Calculations on the reaction O-H* + Mo(NtBu)2(NMe2)2 → O-Mo(NtBu)2(NMe2)* + HNMe2 (Mo(NtBu)2(NMe2)2 = bis(tert-butylimido)bis(dimethylamido)molybdenum) at a full inhibitor layer of bis(dimethylamino)dimethylsilane (bound by SiMe2(NMe2)2 + H* → SiC4H12N* + C2H7N; 2.1 per nm²) on non-crystalline SiO$_2$ with 4.1 surface OH groups per square nanometer (surface cell area 1.45 nm², p = 10 Pa) with transition-state theory on rev-vdW-DF2//r²SCAN+rVV10 (remark: not checked against measurements; from a constrained structure, not a true saddle; one patch of a glass that a learned potential made; the slab has a lower form; with estimated vibrations) yield an Arrhenius E$_a$ of the reaction from the adsorbed state at 250 °C of 1.03 eV, a common logarithm of the forward reaction rate coefficient (per second, from the adsorbed state) at 250 °C of -2.1, a log10 of the backward rate constant (s⁻¹) at 250 °C of 9.0 and a log10 γ (γ = reaction probability per collision) at 250 °C of -15.9.